{"compound": "CsNiI3", "space_group": "P63/mmc", "method": "LDA+U+SOC", "remark": "not the ground state", "net spin moment [μB per atom]": 0.4}
{"compound": "Ag2PbMnCl6(11-20) slab", "space_group": "R-3", "system": "13.3 Å thick layer", "method": "r2SCAN", "net spin moment [μB per atom]": 0.5}
{"compound": "MnAuCuAl", "space_group": "F-43m", "system": "(110) surface, 6.5 Å film", "method": "PBEsol", "net spin moment [μB per atom]": 1.0}
{"compound": "Fe7Pt6", "space_group": "R-3m", "method": "r2SCAN", "net spin moment [μB per atom]": 1.7}
{"compound": "perovskite CaCrO3(0 0 1) slab", "system": "10.5 Å thick layer", "method": "HSE06", "remark": "not the ground state", "net spin moment [μB per atom]": 0.4}
{"compound": "U3FePt2Ga3", "space_group": "P-6", "method": "LDA", "net spin moment [μB per atom]": 0.4}
{"compound": "Co3Cu(11-20) slab", "space_group": "R-3m", "system": "3.7 Å thick layer", "method": "AM05", "net spin moment [μB per atom]": 1.3}
{"compound": "Sr8Ir4CoPt3", "space_group": "R3m", "method": "r2SCAN", "net spin moment [μB per atom]": 0.1}
{"compound": "MnTeMoO6", "space_group": "P21212", "system": "two-dimensional (2D) nanosheet, 2-layer slab", "method": "r2SCAN", "remark": "not the ground state", "net spin moment [μB per atom]": 0.6}
{"compound": "H2V2O5(1 0 0) slab", "space_group": "C2/m", "system": "17.9 Å thick layer", "method": "r²SCAN+D3(BJ)", "net spin moment [μB per atom]": 0.2}
{"compound": "ZnMoF6(11-20) slab", "space_group": "R-3", "system": "13.0 Å thick layer", "method": "r²SCAN+rVV10", "net spin moment [μB per atom]": 0.2}
{"compound": "MnCr2TeO8(0 1 0) slab", "space_group": "Cmmm", "system": "9.6 Å thick layer", "method": "MS0", "remark": "not the ground state", "net spin moment [μB per atom]": 0.8}
{"compound": "VRhSb", "space_group": "F-43m", "method": "LDA", "net spin moment [μB per atom]": 0.3}
{"compound": "MgY2CoO6", "space_group": "R-3", "method": "vdW-DF2", "net spin moment [μB per atom]": 0.1}
{"compound": "Mn4Ir2Co4CuAuAl4", "space_group": "I-42m", "method": "TASK", "net spin moment [μB per atom]": 1.3}
{"compound": "CoPt2Cu(11-20) slab", "space_group": "R3m", "system": "8.0 Å thick layer", "method": "AM05", "net spin moment [μB per atom]": 0.6}
{"compound": "Mn3Fe4(1 1 0) slab", "space_group": "C2/m", "system": "3.8 Å thick layer", "method": "PBEsol", "remark": "doubtful", "net spin moment [μB per atom]": 1.0}
{"compound": "CoPd", "space_group": "P-6m2", "system": "(11-20) surface, 5.3 Å film", "method": "HSE12s", "net spin moment [μB per atom]": 1.3}
{"compound": "Fe2Pd6Cu(1 0 0) slab", "space_group": "Fmmm", "system": "5.8 Å thick layer", "method": "PBEsol", "net spin moment [μB per atom]": 0.9}
{"compound": "IrRh3Co4Al8", "space_group": "P4/mmm", "method": "r2SCAN", "remark": "doubtful", "net spin moment [μB per atom]": 0.1}
{"compound": "Mg6MnGa2", "system": "(10-10) surface slab, thickness: approx. 14 Å, indexing: ordered cell, substitution: Al for outermost Ga", "method": "HSE06", "net spin moment [μB per atom]": 0.5}
{"compound": "Ag2Cu2TeO6", "system": "(010) film, about 9 Å thick (on the ordered crystal's own axes), with Zn for the outermost Cu", "method": "PBEsol", "remark": "doubtful", "net spin moment [μB per atom]": 0.1}
{"compound": "CrRhAs(10-10) slab", "space_group": "P-62m", "system": "5.5 Å thick layer", "method": "PBEsol", "remark": "not the ground state", "net spin moment [μB per atom]": 1.2}
{"compound": "La2FeCoSn2N2", "space_group": "P-4m2", "method": "r2SCAN", "net spin moment [μB per atom]": 0.5}
{"compound": "Y4Co2Ni6SiGe7", "space_group": "I-42m", "method": "r2SCAN", "net spin moment [μB per atom]": 0.1}
{"compound": "ScNiC2", "system": "(100) surface slab, approx. thickness 8 Å, Cu instead of the outermost Ni", "method": "rMS-RPBEl", "net spin moment [μB per atom]": 0.1}
{"compound": "RuCoNi2(11-20) slab", "space_group": "P-6m2", "system": "7.6 Å thick layer", "method": "HSE06", "remark": "doubtful: the run may have ended in a false, metastable or unconverged electronic or spin state", "net spin moment [μB per atom]": 1.3}
{"compound": "MnFeCo3Pd3", "space_group": "C2/m", "method": "HSE06", "net spin moment [μB per atom]": 1.8}
{"compound": "Hf2FeCu(1 1 0) slab", "space_group": "Fm-3m", "system": "8.9 Å thick layer", "method": "r²SCAN+rVV10", "net spin moment [μB per atom]": 0.1}
{"compound": "MnCo5Ga2", "space_group": "I4/mmm", "method": "PBEsol", "net spin moment [μB per atom]": 1.1}
{"compound": "HfZrCoSi2(1 0 0) slab", "space_group": "I-4m2", "system": "7.6 Å thick layer", "method": "optB86b-vdW", "net spin moment [μB per atom]": 0.0}
{"compound": "MnPt5Ni6", "space_group": "Cmmm", "method": "PBEsol", "net spin moment [μB per atom]": 0.6}